Relaxed structures from a DFT study of a Ge vacancy near the interface of SiO2 on relaxed Si0.25Ge0.75(001)

They can include metastable forms and reference structures, such as a clean host or a free molecule. Learned potentials proposed many of the starting structures, and made any amorphous part.

A periodic cell (Ge69H4O72Si66, charge -4), relaxed in r2SCAN:
211
Lattice="11.2212 0 0 0 11.2212 0 0.0683 0.5976 30.4881" pbc="T T T"
O 10.556 5.531 0.071
O 11.144 0.318 0.329
O 3.569 11.137 0.419
Ge 6.686 1.181 0.53
Ge 1.676 7.415 0.538
O 5.374 9.296 0.459
Si 4.802 4.82 0.742
Si 0.973 1.479 0.844
Si 6.681 6.389 0.752
Si 9.631 4.482 0.922
Si 10.093 10.382 0.858
Si 5.889 8.38 1.744
Si 2.77 0.366 1.839
Ge 2.912 5.796 1.917
Ge 5.657 2.935 1.964
Ge 0.095 8.648 2.004
Ge 8.357 0.194 2.07
Ge 11.049 3.027 2.138
Ge 8.313 5.754 2.346
Ge 4.315 7.265 3.309
Ge 1.591 10.037 3.343
Ge 4.167 1.587 3.366
Ge 1.45 4.391 3.386
Ge 7.048 9.825 3.359
Ge 9.864 7.266 3.479
Ge 9.721 1.592 3.581
Ge 7.017 4.186 3.62
Ge 0.06 0.133 4.819
Ge 5.628 0.118 4.753
Si 2.798 2.966 4.812
Ge 5.574 5.744 4.829
Ge 11.227 5.746 4.845
Si 2.922 8.621 4.771
Si 8.501 8.648 4.875
Si 8.428 2.945 5.042
Ge 1.475 7.207 6.142
Si 4.165 4.348 6.193
Ge 7.07 7.188 6.167
Si 4.239 9.982 6.176
Ge 7.098 1.433 6.314
Ge 1.344 1.665 6.255
Si 9.893 4.298 6.308
Si 9.819 10.051 6.265
Ge 2.815 0.156 7.546
Ge 5.62 2.962 7.555
Ge 2.781 5.725 7.596
Ge 8.451 5.746 7.579
Ge 0.035 8.609 7.557
Ge 5.665 8.633 7.576
Ge 8.817 0.448 7.88
Ge 10.87 2.655 7.88
Ge 1.319 4.243 8.917
Ge 7.17 10.055 8.912
Ge 4.203 1.578 9.001
Ge 7.087 4.303 9.033
Ge 4.217 7.192 8.953
Ge 9.831 7.194 8.996
Ge 1.409 10.006 9.043
Ge 11.012 0.326 10.133
Si 8.669 2.82 10.123
Si 2.798 2.989 10.366
Ge 5.601 5.746 10.354
Ge 11.206 5.697 10.374
Si 2.854 8.59 10.359
Si 8.434 8.62 10.365
Ge 5.684 11.381 10.368
Si 9.87 9.999 11.648
Ge 1.38 1.538 11.677
Ge 7.168 1.671 11.665
Si 4.193 4.349 11.729
Si 9.742 4.274 11.682
Ge 1.434 7.148 11.713
Ge 7.035 7.186 11.728
Si 4.248 9.976 11.714
Ge 11.164 8.551 13.037
Ge 5.667 3.031 13.098
Ge 11.222 2.997 13.12
Ge 8.432 5.716 13.098
Ge 5.592 8.578 13.149
Ge 2.882 11.404 13.082
Ge 8.489 11.368 13.089
Ge 2.813 5.708 13.163
Ge 1.389 9.956 14.365
Ge 4.328 1.61 14.53
Ge 9.827 7.099 14.521
Ge 7.096 9.94 14.526
Ge 9.835 1.597 14.565
Ge 6.986 4.458 14.625
Ge 4.131 7.189 14.591
Ge 1.418 4.322 14.664
Si 8.413 3.004 15.934
Si 8.502 8.54 15.908
Si 2.651 8.595 15.881
Ge 0.075 11.351 15.911
Si 2.863 2.875 16.011
Ge 5.758 11.371 15.962
Ge 11.234 5.816 16.094
Ge 5.557 5.922 16.109
Ge 3.763 10.372 16.995
Si 2.03 0.86 17.093
Si 10.313 9.514 17.079
Si 0.826 7.826 17.225
Si 7.218 1.543 17.308
Si 4.255 4.296 17.342
Ge 9.886 4.201 17.434
Si 7.051 7.393 17.395
H 10.88 3.169 17.998
O 8.418 0.936 18.319
O 7.724 6.309 18.416
Si 5.55 2.672 18.484
O 3.316 5.061 18.527
O 6.485 8.554 18.461
H 3.945 10.017 18.475
O 9.913 9.951 18.645
O 1.859 0.809 18.78
O 1.026 7.694 18.9
O 4.378 1.612 18.975
Si 8.881 5.492 19.182
Si 9.024 11.089 19.356
Si 2.941 1.579 19.695
O 0.9 5.202 19.686
Si 2.393 4.61 19.767
O 9.943 6.587 19.785
O 2.291 3.03 19.914
O 6.197 3.183 19.901
Si 0.324 6.693 19.948
Si 6.673 9.165 19.937
O 7.738 10.371 20.059
O 9.982 0.614 20.475
O 8.16 4.824 20.503
O 5.239 9.706 20.519
Si 6.712 4.265 20.949
O 5.595 5.438 21.047
O 7.155 8.008 21
O 3.209 0.969 21.168
O 2.986 5.126 21.181
O 3.977 7.516 21.276
O 0.66 7.152 21.473
Si 4.232 5.977 21.699
Si 4.441 8.993 21.737
Si 10.577 11.463 21.933
O 3.149 9.822 22.227
O 10.075 9.949 22.178
O 0.966 11.447 22.193
O 6.848 3.504 22.368
Si 2.578 11.342 22.366
Si 6.949 7.984 22.6
O 5.55 8.768 22.932
O 9.936 1.239 23.036
Si 0.509 6.891 23.048
O 6.92 6.469 23.153
O 4.241 5.834 23.317
O 11.026 5.475 23.387
O 8.158 8.673 23.38
Si 9.679 9.137 23.5
O 10.761 7.984 23.725
O 3.107 0.655 23.807
O 1.936 6.983 23.791
Si 6.577 3.056 23.884
O 5.199 2.237 24.048
O 7.725 2.004 24.321
Si 9.336 1.951 24.352
O 9.857 3.457 24.381
Si 3.217 6.299 24.484
Si 10.148 5 24.661
Si 7.182 5.924 24.659
O 6.586 4.416 24.788
O 8.783 5.847 24.845
O 9.681 10.064 24.787
Si 4.095 1.387 24.869
O 2.802 5.005 25.342
O 3.927 7.39 25.436
O 9.791 1.21 25.717
O 3.205 2.445 25.693
O 6.521 6.993 25.693
O 4.785 11.591 25.939
O 10.989 5.16 26.018
Si 10.231 10.903 26.015
O 0.626 10.799 26.104
Si 3.231 3.882 26.418
Si 5.188 7.597 26.437
O 5.225 9.168 26.843
O 4.672 4.208 27.058
Si 4.526 10.599 27.224
O 2.913 10.454 27.336
O 9.598 10.285 27.363
Si 1.433 11.046 27.501
O 2.201 3.85 27.63
Si 10.742 5.099 27.617
O 1.335 1.401 27.79
O 5.004 6.718 27.776
O 9.231 5.59 27.94
O 10.956 3.568 28.148
Si 5.252 5.17 28.229
O 6.819 4.781 28.304
O 0.6 6.113 28.274
Si 1.188 2.878 28.417
Si 10.317 9.752 28.724
O 0.654 10.239 28.658
O 5.051 11.168 28.65
O 10.368 8.155 28.865
Si 8.078 5.444 29.079
Si 0.205 7.083 29.537
O 4.529 4.968 29.646
H 7.41 2.295 29.734
O 7.53 6.841 29.725
O 9.507 10.4 29.941
O 1.573 2.837 29.963
O 8.666 4.474 30.244
Si 5.111 11.351 30.318
H 2.729 9.016 30.42

A periodic cell (Ge69H4O72Si66, charge +2), relaxed in HSE06:
211
Lattice="11.2212 0 0 0 11.2212 0 0.0683 0.5976 30.4881" pbc="T T T"
H 2.672 8.448 0.004
O 10.555 5.604 0.154
O 11.133 0.288 0.407
Ge 6.656 1.171 0.501
Ge 1.656 7.415 0.489
O 5.375 9.296 0.477
O 3.586 11.113 0.469
Si 4.786 4.826 0.725
Si 6.679 6.374 0.742
Si 0.963 1.474 0.795
Si 10.072 10.346 0.838
Si 9.632 4.511 0.91
Si 5.876 8.365 1.721
Si 2.755 0.374 1.815
Ge 5.654 2.934 1.937
Ge 2.896 5.815 1.88
Ge 8.332 0.189 2.019
Ge 0.095 8.62 1.987
Ge 11.056 3.036 2.101
Ge 8.296 5.753 2.356
Ge 4.143 1.612 3.348
Ge 1.451 4.396 3.341
Ge 4.289 7.262 3.285
Ge 7.054 9.82 3.315
Ge 1.587 10.017 3.308
Ge 9.704 1.594 3.498
Ge 9.861 7.252 3.465
Ge 7 4.182 3.596
Ge 0.051 0.151 4.712
Si 2.914 8.615 4.745
Ge 5.57 11.281 4.664
Si 2.796 3.013 4.793
Ge 0.036 5.739 4.821
Ge 5.556 5.744 4.787
Si 8.451 8.618 4.842
Si 8.446 2.935 4.98
Ge 1.481 7.205 6.124
Ge 7.053 7.16 6.142
Si 9.94 9.963 6.142
Ge 6.977 1.518 6.166
Ge 1.382 1.576 6.189
Si 4.171 4.356 6.178
Si 4.229 9.972 6.151
Si 9.831 4.33 6.262
Ge 8.35 11.188 7.427
Ge 2.861 0.161 7.537
Ge 5.62 8.584 7.521
Ge 5.581 2.962 7.564
Ge 2.806 5.744 7.56
Ge 8.462 5.781 7.577
Ge 0.049 8.572 7.568
Ge 11.154 2.893 7.708
Ge 4.201 1.581 9.015
Ge 1.412 4.33 9.033
Ge 7.084 4.32 8.956
Ge 4.21 7.188 8.965
Ge 9.84 7.197 9.009
Ge 7.043 9.935 9.038
Ge 1.452 9.998 8.967
Ge 0.03 0.225 10.367
Si 2.863 3.009 10.408
Si 8.525 2.998 10.372
Ge 5.63 5.763 10.389
Ge 11.236 5.762 10.41
Si 2.863 8.599 10.407
Si 8.456 8.586 10.401
Ge 5.642 11.398 10.405
Si 4.253 9.968 11.749
Si 9.802 10.019 11.698
Ge 7.141 1.591 11.753
Ge 1.458 1.651 11.79
Si 9.865 4.339 11.773
Si 4.234 4.381 11.763
Ge 1.474 7.171 11.76
Ge 7.041 7.192 11.774
Ge 5.697 3.077 13.136
Ge 8.43 5.729 13.139
Ge 11.209 8.589 13.057
Ge 2.91 11.38 13.137
Ge 0.038 3.031 13.238
Ge 2.846 5.728 13.212
Ge 5.595 8.584 13.198
Ge 8.506 11.379 13.191
Ge 1.403 9.973 14.423
Ge 4.365 1.615 14.545
Ge 9.855 7.114 14.529
Ge 9.857 1.617 14.642
Ge 4.153 7.198 14.644
Ge 7.102 9.931 14.576
Ge 1.472 4.363 14.739
Ge 7.022 4.466 14.687
Si 8.527 8.539 15.918
Si 2.673 8.609 15.921
Ge 0.103 11.365 15.948
Si 2.92 2.884 16.022
Si 8.45 3.032 15.994
Ge 5.773 11.385 15.983
Ge 11.251 5.841 16.126
Ge 5.585 5.927 16.14
Ge 3.793 10.386 17.018
Si 2.071 0.876 17.109
Si 10.324 9.531 17.102
Si 7.229 1.57 17.346
Si 0.841 7.854 17.26
Si 4.287 4.302 17.382
Si 7.086 7.395 17.425
Ge 9.928 4.219 17.491
H 10.969 3.175 17.926
O 8.426 0.909 18.274
O 7.782 6.269 18.347
O 6.516 8.547 18.445
O 3.306 5.093 18.467
H 4.01 10.026 18.483
Si 5.557 2.673 18.553
O 9.895 9.962 18.625
O 1.876 0.83 18.755
O 4.367 1.614 18.946
O 1.021 7.722 18.899
Si 8.898 5.51 19.234
Si 9.015 11.094 19.379
O 0.911 5.243 19.624
Si 2.937 1.606 19.709
Si 2.399 4.646 19.741
O 2.295 3.065 19.809
O 9.96 6.614 19.77
O 6.229 3.175 19.927
Si 6.663 9.16 19.948
Si 0.338 6.717 19.977
O 7.713 10.38 20.02
O 9.974 0.624 20.459
O 8.155 4.829 20.5
O 5.212 9.688 20.46
Si 6.716 4.267 20.998
O 5.591 5.423 21.046
O 7.151 8.011 20.99
O 3.004 5.14 21.135
O 3.192 1.021 21.169
O 3.99 7.519 21.275
O 0.679 7.158 21.48
Si 4.235 5.985 21.709
Si 4.432 9.007 21.721
Si 10.573 11.489 21.94
O 3.142 9.852 22.17
O 10.065 9.981 22.172
O 0.963 11.475 22.162
O 6.867 3.501 22.392
Si 2.568 11.361 22.362
Si 6.941 8.005 22.603
O 5.555 8.819 22.897
O 9.929 1.269 23.02
Si 0.515 6.92 23.07
O 6.88 6.497 23.161
O 4.212 5.822 23.313
O 11.022 5.509 23.384
O 8.165 8.677 23.355
Si 9.674 9.16 23.493
O 10.773 8.026 23.713
O 3.109 0.656 23.795
O 1.939 7.004 23.806
Si 6.586 3.055 23.915
O 5.224 2.211 24.058
O 7.753 2.039 24.359
Si 9.361 1.972 24.356
O 9.912 3.464 24.387
Si 3.212 6.306 24.492
Si 10.145 5.014 24.645
Si 7.169 5.929 24.655
O 6.556 4.43 24.79
O 8.767 5.833 24.821
O 9.651 10.072 24.789
Si 4.096 1.381 24.858
O 2.803 5.019 25.36
O 3.944 7.384 25.441
O 9.833 1.22 25.71
O 3.211 2.446 25.678
O 6.534 6.988 25.717
O 4.748 11.575 25.947
O 10.967 5.202 26.019
Si 10.222 10.906 26.001
O 0.611 10.746 26.121
Si 3.223 3.874 26.402
Si 5.197 7.592 26.438
O 5.224 9.156 26.874
O 4.65 4.186 27.092
Si 4.506 10.576 27.207
O 9.575 10.311 27.365
O 2.904 10.421 27.389
Si 1.421 11.009 27.498
O 2.184 3.829 27.615
Si 10.725 5.076 27.596
O 1.32 1.362 27.8
O 5.016 6.714 27.791
O 9.227 5.58 27.977
O 10.933 3.547 28.128
Si 5.231 5.169 28.221
O 0.574 6.066 28.321
Si 1.165 2.853 28.361
O 6.789 4.755 28.377
Si 10.298 9.751 28.69
O 0.635 10.226 28.684
O 5.033 11.156 28.656
O 10.341 8.153 28.865
Si 8.065 5.431 29.078
Si 0.158 7.078 29.507
O 4.511 4.99 29.665
H 7.42 2.36 29.771
O 7.534 6.829 29.765
O 1.531 2.819 29.934
O 9.497 10.362 29.953
O 8.663 4.489 30.281
Si 5.093 11.326 30.278

A periodic cell (Ge69H4O72Si66, charge +1, net moment 1 μB), relaxed in HSE06:
211
Lattice="11.2212 0 0 0 11.2212 0 0.0683 0.5976 30.4881" pbc="T T T"
O 10.56 5.588 0.143
O 11.154 0.288 0.407
Ge 6.667 1.168 0.514
Ge 1.661 7.417 0.504
O 5.384 9.29 0.478
O 3.591 11.107 0.483
Si 4.797 4.824 0.74
Si 0.978 1.475 0.815
Si 6.686 6.373 0.761
Si 10.084 10.354 0.848
Si 9.635 4.503 0.917
Si 5.887 8.368 1.734
Si 2.771 0.376 1.841
Ge 2.902 5.813 1.89
Ge 8.343 0.189 2.037
Ge 5.662 2.929 1.951
Ge 0.097 8.626 1.997
Ge 11.057 3.031 2.113
Ge 8.312 5.749 2.367
Ge 1.457 4.394 3.345
Ge 4.296 7.264 3.293
Ge 7.059 9.82 3.336
Ge 1.579 10.027 3.33
Ge 4.173 1.602 3.376
Ge 9.711 1.594 3.524
Ge 9.864 7.264 3.478
Ge 7.012 4.176 3.61
Ge 5.618 11.301 4.718
Ge 0.034 0.136 4.759
Si 2.804 3.004 4.793
Ge 0.036 5.743 4.818
Ge 5.566 5.742 4.792
Si 2.919 8.624 4.75
Si 8.474 8.636 4.863
Si 8.445 2.928 5.012
Ge 1.481 7.21 6.118
Ge 7.059 7.169 6.141
Ge 1.38 1.596 6.191
Si 4.175 4.357 6.174
Si 4.238 9.974 6.154
Si 9.869 10.012 6.212
Ge 7.056 1.472 6.255
Si 9.856 4.327 6.265
Ge 2.856 0.165 7.529
Ge 5.587 2.948 7.543
Ge 0.029 8.577 7.543
Ge 5.637 8.598 7.53
Ge 2.819 5.761 7.555
Ge 8.468 5.777 7.568
Ge 8.576 0.187 7.733
Ge 11.149 2.885 7.743
Ge 7.067 4.323 8.935
Ge 4.217 7.202 8.948
Ge 1.442 9.985 8.943
Ge 4.202 1.58 9.01
Ge 1.426 4.347 8.999
Ge 9.833 7.201 9.005
Ge 7.069 9.959 8.987
Ge 11.191 0.206 10.306
Si 2.849 3.008 10.387
Si 8.479 2.987 10.362
Ge 5.614 5.758 10.379
Ge 11.231 5.753 10.388
Si 2.849 8.595 10.395
Si 8.422 8.582 10.384
Ge 5.637 11.368 10.382
Ge 1.419 1.639 11.74
Ge 7.109 1.575 11.743
Si 9.852 4.325 11.745
Ge 1.455 7.166 11.746
Si 4.236 9.966 11.736
Si 9.779 10.002 11.681
Si 4.217 4.372 11.751
Ge 7.026 7.182 11.763
Ge 11.19 8.584 13.043
Ge 5.677 3.068 13.126
Ge 8.418 5.716 13.12
Ge 2.877 11.38 13.106
Ge 11.242 3.018 13.213
Ge 2.832 5.724 13.197
Ge 5.579 8.577 13.184
Ge 8.489 11.37 13.175
Ge 1.385 9.969 14.409
Ge 4.337 1.607 14.527
Ge 9.839 7.105 14.513
Ge 9.843 1.607 14.625
Ge 4.138 7.192 14.632
Ge 7.087 9.923 14.564
Ge 1.454 4.353 14.717
Ge 7.009 4.456 14.673
Si 8.512 8.53 15.908
Si 2.657 8.604 15.907
Ge 0.088 11.359 15.939
Si 2.899 2.877 16.011
Si 8.437 3.022 15.981
Ge 5.755 11.381 15.966
Ge 11.237 5.833 16.109
Ge 5.574 5.92 16.128
Ge 3.777 10.38 17.006
Si 2.055 0.87 17.103
Si 10.312 9.522 17.091
Si 0.828 7.844 17.249
Si 7.217 1.56 17.332
Si 4.274 4.292 17.364
Si 7.075 7.385 17.418
Ge 9.917 4.211 17.474
H 10.954 3.169 17.924
O 8.41 0.902 18.274
O 7.77 6.265 18.351
O 6.506 8.536 18.447
Si 5.547 2.667 18.536
O 3.303 5.078 18.466
H 3.994 10.02 18.473
O 9.885 9.953 18.619
O 1.867 0.825 18.755
O 4.362 1.607 18.943
O 1.01 7.71 18.892
Si 8.891 5.496 19.222
Si 9.006 11.086 19.37
O 0.909 5.23 19.625
Si 2.933 1.596 19.703
Si 2.397 4.636 19.739
O 2.293 3.055 19.823
O 9.952 6.597 19.771
O 6.209 3.18 19.915
Si 6.657 9.152 19.944
Si 0.331 6.703 19.969
O 7.708 10.372 20.021
O 9.968 0.613 20.455
O 8.149 4.816 20.494
O 5.209 9.683 20.464
Si 6.707 4.262 20.988
O 5.591 5.428 21.048
O 7.148 8.007 20.992
O 3.003 5.137 21.132
O 3.192 1.01 21.164
O 3.982 7.518 21.28
O 0.672 7.142 21.476
Si 4.231 5.982 21.707
Si 4.429 9.004 21.724
Si 10.57 11.483 21.934
O 3.141 9.849 22.18
O 10.068 9.974 22.172
O 0.96 11.473 22.16
O 6.853 3.493 22.382
Si 2.566 11.36 22.363
Si 6.94 8.004 22.604
O 5.552 8.814 22.9
O 9.926 1.263 23.015
Si 0.512 6.908 23.066
O 6.886 6.496 23.163
O 4.209 5.819 23.312
O 11.025 5.497 23.393
O 8.161 8.684 23.356
Si 9.675 9.155 23.492
O 10.766 8.012 23.705
O 3.104 0.661 23.796
O 1.936 6.998 23.804
Si 6.58 3.052 23.907
O 5.216 2.214 24.059
O 7.743 2.027 24.344
Si 9.351 1.965 24.35
O 9.892 3.46 24.38
Si 3.21 6.303 24.493
Si 10.142 5.006 24.654
Si 7.171 5.928 24.658
O 6.563 4.426 24.784
O 8.769 5.836 24.828
O 9.665 10.063 24.79
Si 4.092 1.382 24.864
O 2.804 5.017 25.362
O 3.942 7.385 25.438
O 9.819 1.214 25.705
O 3.211 2.448 25.686
O 6.529 6.987 25.715
O 4.75 11.577 25.95
O 10.964 5.179 26.027
Si 10.223 10.904 26.005
O 0.614 10.763 26.12
Si 3.225 3.877 26.412
Si 5.194 7.593 26.44
O 5.221 9.158 26.871
O 4.653 4.192 27.095
Si 4.507 10.58 27.216
O 9.58 10.306 27.366
O 2.903 10.428 27.382
Si 1.422 11.019 27.502
O 2.187 3.834 27.623
Si 10.727 5.08 27.61
O 1.322 1.372 27.805
O 5.011 6.716 27.79
O 9.228 5.582 27.98
O 10.941 3.554 28.151
Si 5.236 5.172 28.23
O 0.576 6.083 28.312
Si 1.173 2.858 28.383
O 6.796 4.764 28.369
Si 10.302 9.755 28.701
O 0.638 10.229 28.68
O 5.031 11.155 28.664
O 10.343 8.158 28.877
Si 8.068 5.435 29.089
Si 0.166 7.082 29.518
O 4.521 4.992 29.672
H 7.42 2.342 29.769
O 7.534 6.829 29.772
O 1.552 2.818 29.948
O 9.504 10.382 29.954
O 8.665 4.485 30.282
Si 5.1 11.325 30.295
H 2.739 9.04 30.481

A periodic cell (Ge69H4O72Si66, charge +1, net moment 1 μB), relaxed in HSE06:
211
Lattice="11.2212 0 0 0 11.2212 0 0.0683 0.5976 30.4881" pbc="T T T"
O 10.58 5.581 0.144
O 11.162 0.297 0.402
Ge 6.678 1.169 0.51
Ge 1.675 7.423 0.502
O 5.395 9.294 0.479
O 3.6 11.11 0.484
Si 4.81 4.826 0.736
Si 0.987 1.481 0.817
Si 6.699 6.377 0.762
Si 10.095 10.36 0.842
Si 9.647 4.505 0.918
Si 5.895 8.37 1.735
Si 2.781 0.381 1.842
Ge 5.676 2.932 1.946
Ge 2.917 5.817 1.883
Ge 8.351 0.184 2.033
Ge 0.11 8.639 1.991
Ge 11.063 3.033 2.118
Ge 8.325 5.753 2.369
Ge 1.475 4.397 3.334
Ge 4.305 7.266 3.294
Ge 7.067 9.821 3.34
Ge 1.588 10.036 3.335
Ge 4.191 1.605 3.373
Ge 9.717 1.587 3.52
Ge 9.874 7.28 3.469
Ge 7.022 4.177 3.608
Si 2.932 8.632 4.749
Ge 5.627 11.301 4.725
Ge 0.042 0.145 4.77
Si 2.821 3.009 4.785
Ge 5.577 5.744 4.793
Ge 0.072 5.776 4.788
Si 8.484 8.641 4.869
Si 8.438 2.905 5.002
Ge 1.498 7.221 6.118
Ge 7.068 7.171 6.145
Ge 1.402 1.611 6.191
Si 4.184 4.36 6.172
Si 4.243 9.979 6.158
Si 9.876 10.018 6.223
Ge 7.066 1.466 6.273
Ge 9.893 4.319 6.271
Ge 2.857 0.164 7.535
Ge 5.588 2.946 7.547
Ge 0.034 8.576 7.545
Ge 5.641 8.601 7.53
Ge 2.828 5.764 7.555
Ge 8.461 5.787 7.596
Si 0.037 2.919 7.687
Ge 8.591 0.188 7.765
Ge 7.059 4.32 8.946
Ge 1.431 9.992 8.95
Ge 4.203 1.577 9.014
Ge 1.43 4.337 8.985
Ge 4.218 7.207 8.95
Ge 9.834 7.209 9.016
Ge 7.069 9.956 8.996
Ge 11.139 0.226 10.27
Si 2.841 3 10.388
Si 8.442 2.983 10.397
Ge 11.224 5.738 10.38
Ge 5.603 5.757 10.387
Si 2.839 8.594 10.395
Si 8.418 8.582 10.397
Ge 5.628 11.36 10.388
Ge 1.397 1.627 11.725
Si 9.845 4.317 11.749
Ge 1.447 7.155 11.741
Si 4.225 9.959 11.74
Si 9.776 10.005 11.683
Ge 7.086 1.563 11.765
Si 4.205 4.367 11.754
Ge 7.021 7.177 11.768
Ge 11.181 8.577 13.038
Ge 5.657 3.064 13.137
Ge 8.41 5.71 13.124
Ge 2.86 11.376 13.1
Ge 11.237 3.009 13.212
Ge 2.822 5.72 13.2
Ge 5.571 8.573 13.188
Ge 8.483 11.362 13.184
Ge 1.376 9.96 14.407
Ge 4.319 1.598 14.53
Ge 9.834 7.101 14.513
Ge 9.836 1.603 14.628
Ge 4.131 7.188 14.634
Ge 7.078 9.918 14.569
Ge 1.445 4.346 14.717
Ge 7 4.451 14.675
Si 8.505 8.524 15.91
Si 2.65 8.599 15.908
Ge 0.081 11.352 15.938
Si 2.887 2.87 16.014
Si 8.429 3.018 15.982
Ge 5.743 11.375 15.969
Ge 11.231 5.829 16.109
Ge 5.566 5.916 16.13
Ge 3.767 10.373 17.011
Si 2.045 0.864 17.107
Si 10.305 9.517 17.093
Si 0.821 7.84 17.25
Si 7.209 1.557 17.333
Si 4.265 4.288 17.362
Si 7.067 7.385 17.419
Ge 9.909 4.21 17.474
H 10.944 3.166 17.922
O 8.405 0.899 18.273
O 7.765 6.266 18.352
O 6.5 8.537 18.448
Si 5.539 2.664 18.535
O 3.297 5.075 18.466
H 3.981 10.012 18.477
O 9.878 9.95 18.621
O 1.859 0.819 18.76
O 4.356 1.602 18.942
O 1.004 7.706 18.893
Si 8.885 5.495 19.222
Si 9.001 11.085 19.371
O 0.903 5.226 19.625
Si 2.927 1.593 19.704
Si 2.392 4.632 19.739
O 2.287 3.052 19.823
O 9.947 6.594 19.773
O 6.196 3.183 19.914
Si 6.651 9.153 19.945
Si 0.327 6.699 19.97
O 7.701 10.373 20.022
O 9.962 0.612 20.456
O 8.143 4.812 20.491
O 5.204 9.683 20.465
Si 6.699 4.263 20.986
O 5.587 5.432 21.048
O 7.144 8.009 20.993
O 2.999 5.133 21.131
O 3.189 1.009 21.166
O 3.973 7.518 21.275
O 0.673 7.134 21.477
Si 4.225 5.984 21.705
Si 4.421 9.003 21.723
Si 10.567 11.481 21.934
O 3.135 9.848 22.182
O 10.071 9.969 22.169
O 0.957 11.476 22.161
O 6.846 3.492 22.379
Si 2.562 11.36 22.365
Si 6.936 8.007 22.604
O 5.543 8.809 22.9
O 9.92 1.258 23.018
Si 0.508 6.898 23.066
O 6.891 6.498 23.163
O 4.205 5.825 23.31
O 11.028 5.484 23.391
O 8.15 8.699 23.356
Si 9.671 9.151 23.489
O 10.748 7.995 23.698
O 3.102 0.66 23.799
O 1.928 6.998 23.81
Si 6.577 3.053 23.904
O 5.212 2.215 24.057
O 7.74 2.03 24.343
Si 9.347 1.96 24.353
O 9.896 3.453 24.389
Si 3.208 6.306 24.494
Si 10.145 5 24.655
Si 7.172 5.928 24.656
O 6.559 4.428 24.78
O 8.77 5.829 24.827
O 9.679 10.056 24.788
Si 4.091 1.382 24.865
O 2.81 5.018 25.364
O 3.942 7.388 25.437
O 9.809 1.206 25.708
O 3.212 2.449 25.688
O 6.531 6.988 25.712
O 4.752 11.578 25.948
O 10.969 5.181 26.026
Si 10.227 10.9 26.005
O 0.619 10.773 26.122
Si 3.233 3.878 26.413
Si 5.196 7.594 26.438
O 5.224 9.159 26.869
O 4.662 4.191 27.093
Si 4.511 10.581 27.216
O 9.585 10.293 27.363
O 2.907 10.43 27.383
Si 1.427 11.024 27.504
O 2.196 3.838 27.627
Si 10.736 5.085 27.609
O 1.33 1.375 27.814
O 5.014 6.716 27.787
O 9.238 5.588 27.982
O 10.951 3.56 28.152
Si 5.245 5.173 28.227
O 0.587 6.089 28.307
Si 1.182 2.864 28.387
O 6.806 4.771 28.366
Si 10.307 9.753 28.701
O 0.643 10.228 28.678
O 5.037 11.156 28.663
O 10.349 8.157 28.887
Si 8.077 5.44 29.089
Si 0.178 7.083 29.519
O 4.532 4.992 29.669
H 7.436 2.338 29.765
O 7.545 6.835 29.773
O 9.511 10.388 29.949
O 1.561 2.828 29.952
O 8.673 4.491 30.283
Si 5.108 11.328 30.295
H 2.755 9.047 30.482
